| Compound | Space group | Case | Theory | Remark | Result |
|---|---|---|---|---|---|
| Hg2Zn4SeTe5 | Cm | Cd substituting for Hg (next to 2 Se and 2 Te), 1 in 6 | r2SCAN | - | unit-cell parameter a 14.52 Å; b 4.377 Å; c 12.43 Å; ⟨dNN⟩ (dopant site, 4-fold coordination) 2.758 Å; atomic volume change ΔΩ/Ω0 -0.051 % |
| rubidium thallium gold iodide (RbTlAu₂I₄) | I222, orthorhombic | (010) face, 12.8 Å slab | r²SCAN+rVV10 | - | surface energy per unit area 0.19 J m⁻² |
| Y-Co-Ag compound Y₄CoAg | C2/c, monoclinic | (110) face, 13.5 Å slab | MACE-MPA-0 (machine-learned potential) | - | surface energy per unit area 0.67 J m⁻² |
| RbK₂H₂F(110) surface | I4/mmm, tetragonal | 8.4 Å slab | PBEsol | - | E_vac − E_VBM 3.60 eV |
| InGa₂AlP₂As₂ | Fmm2, orthorhombic | - | HSE06 | - | modulus of rigidity (Hill average) 45.16 GPa; E_VRH 113.0 GPa; ΔH_mix relative to Ga₃AlP₂As₂ (Fmm2) and In₃AlP₂As₂ (Fmm2) 9.325 meV atom⁻¹; polycrystalline Poisson's ratio ν (Hill average) 0.251; empirical Vickers hardness estimate 6.820 GPa; polycrystalline longitudinal sound velocity 5.507 km s⁻¹ |
| barium hafnium vanadium oxide (Ba₃Hf₂VO₉) | P-3m1, trigonal | neutral Hfᵢ, periodic cell with 30 atoms | LDA | - | DOS spin polarization near EF 61.13 %; total spin magnetic moment of the cell 3.926 Bohr magnetons; maximum spin magnetic moment on a single atom 1.796 Bohr magnetons |
| yttrium ruthenium silicide (YRuSi) | Pnma, orthorhombic | (010) face, 8.6 Å slab | LDA | doubtful: it includes the strain energy of another functional's geometry | surface energy per unit area 1.92 J m⁻² |
| Sc-Ta-V-Ru compound Sc₂Ta₅VRu₈ | I4/mmm, tetragonal | - | HSE06 | - | D(E) averaged from about 0.4 eV below to about 0.4 eV above EF 0.251 states/eV per atom; DOS spin polarization near EF 6.94 %; maximum spin magnetic moment on a single atom 2.224 Bohr magnetons |
| Zr2N2O | I4/mmm | - | PBEsol | - | frequency of the lowest Γ-point optical mode (negative values denote imaginary frequencies) 163.2 cm⁻¹ |
| cesium sodium iridium chloride (Cs₂NaIrCl₆) | P-3m1, trigonal | Se_Cl, sublattice concentration 1/18 | r²SCAN-L | - | total spin magnetic moment of the cell 1.002 Bohr magnetons; maximum spin magnetic moment on a single atom 0.383 Bohr magnetons |
| Y8Ge3TeSe4 | R-3m | I substituting for Se (site 1 of 2), 1 in 8 | PBEsol | - | D(E) averaged from about 0.4 eV below to about 0.4 eV above EF 0.293 states/eV per atom |
| cadmium tin telluride (CdSn₄Te₅) | I4/mmm, tetragonal | neutral Cd_Te (next to 4 Cd and 2 Sn), periodic cell with 50 atoms | HSE06 | - | D(E) averaged from about 0.4 eV below to about 0.4 eV above EF 0.162 states/eV per atom |